Computed values

At the HSE06 level, Ni on Mg's site in karrooite (MgTi2O5) (Cmcm) shows a charge-state transition level (2+/+) referenced to the VBM of 0.37 eV, a charge-state transition level (2+/+) under the CBM of 4.12 eV, a charge-state transition level (+/0) referenced to the VBM of 1.41 eV and a charge-state transition level (+/0) under the CBM of 3.07 eV.